Calculated properties

Q: What does r2SCAN+rVV10 give for the band of the Hf-N stretch of NH bonded to C and Hf (one mode per cell) at the reacting site after the step O-HfCl3* + MeNH2 → O-HfCl2(NHMe)* + HCl (earlier: HfCl4 binds at O-H and loses Cl as HCl) on α-cristobalite SiO$_2$(101) surface with 4.9 single silanol groups per nm² (1.6 nm² cell) (remark: the product may have lower forms; less sure, as it couples to atoms that were held)?
A: The fraction of the band's vibrational character from the assigned motion is 74 %.

Task: estimate the HISS result for defect complex of W_Ga and H near the interface of amorphous SiO$_2$ on amorphous InGaZnO$_4$ (0.3 Å into the amorphous InGaZnO4 from interface 1) (remark: one site in one model; the passivant doesn't stay bonded at the defect; an unsure charge correction; its depth differs with its charge; not checked against measurements).
Answer: energy required to remove the H atom to a free atom, with the Fermi level at the VBM of amorphous InGaZnO$_4$ 5.93 eV and energy required to remove the H atom to a free atom, with the Fermi level at midgap of amorphous InGaZnO$_4$ 4.16 eV

Q: What does r2SCAN meta-GGA give for C on O's site next to La on Hf's site in monoclinic HfO2 (space group P21/c) (on the O site with 3 Hf neighbours at a mean 2.08 Å, net spin 0 μB at charge +3 and 1 μB at charge +2) (remark: it has rearranged away from the named sites; such values missed their lab check)?
A: The photoluminescence linewidth at 0 K for recombination of a conduction-band electron with the defect in charge state +3 is 0.51 eV.

Q: What does r2SCAN meta-GGA give for Na at the bcc Mo Σ9 (114)[1$\bar{1}$0] symmetric tilt GB (one solute atom per 0.84 nm²) (remark: this method missed its lab check)?
A: The ΔE$_{seg}$ for the most stable segregation site, bulk Mo substitutional reference (negative = attractive) is -1.75 eV.

Q: What does HSE06 hybrid DFT give for an Au$_{\mathrm{Si}}$ center in 4H-SiC (space group P6$_3$mc) (4H polytype, charge -1, spin 1, on the hexagonal site of Si, about Cs symmetry, nucleus: Au with 4 C at 2.13 to 2.14 Å, part of the defect and with the most spin) (remark: transition-metal guests' couplings missed their lab check; the ground state is unsure; the orbital term is left out, and may be large)?
A: The ¹⁹⁷Au principal hyperfine coupling constant of smallest magnitude is -56.6 MHz, the intermediate-magnitude principal value of the ¹⁹⁷Au hyperfine tensor is -57.3 MHz, the A(¹⁹⁷Au) principal value (largest in magnitude) is -90.8 MHz and the core-polarization contribution to the isotropic ¹⁹⁷Au hyperfine coupling is -21.4 MHz.

Task: estimate the ωB97X-D3(BJ) result for gaseous Pt(vtms)(CO)2⁻ (doublet, anion of: dicarbonyl(vinyltrimethylsilane)platinum).
Answer: minimum center–ligand bond length r(Pt–C) 1.906 angstrom, maximum Pt–C distance (central atom to ligand) 2.134 angstrom, C-Pt-C bond angle 112 °, smallest C-Pt-vtms angle 124 degrees and largest C-Pt-vtms angle 125 degrees

Q: What does PBEsol on rescaled r2SCAN geometries give for a free-standing 1.28 nm thick (001) film of RhSi (space group Pnma) (16 atomic layers, both faces Si-terminated and cut 0.93 Å above the next Rh layer, 300 K, current along [100]) (remark: not checked against measurements)?
A: The Sharvin conductance per unit width with E$_F$ shifted by -0.2 eV is 2.83 G₀/nm, the Sharvin conductance per unit width with E$_F$ shifted by -0.1 eV is 2.71 G₀/nm, the Sharvin conductance per unit width with E$_F$ shifted by +0.1 eV is 3.54 G₀/nm and the Sharvin conductance per unit width with E$_F$ shifted by +0.2 eV is 3.87 G₀/nm.

Task: estimate the r2SCAN+rVV10 result for the band of the bend of OH bonded to Si (mixed with the Si-O stretch of OH bonded to Si; motion of the slab's own bonds; one mode per cell) on Si$_{0.5}$Ge$_{0.5}$(100) with OH bonded to each dimer's Si and H bonded to its Ge, alternating from side to side along the dimer row (1.2 nm² cell) (remark: one random arrangement of the alloy).
Answer: harmonic vibrational frequency 886 cm-1